DFT results

Task: estimate the HSEsol result for the (110) surface of Sn2MnTe4 in C2/m (11.7 Å film).
Answer: total magnetic moment per atom 0.56 μ_B/atom